orthorhombic CsCuO (Cmcm), gap: HSE06, wavelength: 589, thickness: 500 | r²SCAN with independent particles and HSE06's gap, where absorption reaches 1 per μm (remark: by direct transitions alone, 0.07 eV above the indirect gap) | absorption onset (α = 1 μm⁻¹): 2.47 eV